{"formula": "(100)-oriented HfTa4C5 surface", "sg": "#87", "case": "10.6 Å thick film", "xc": "DFT (r2SCAN)", "mean nearest-neighbour distance [Å]": 2.123, "geometric slab thickness excluding atomic radii [Å]": 9.961, "shortest interatomic distance d_min [Å]": 1.997}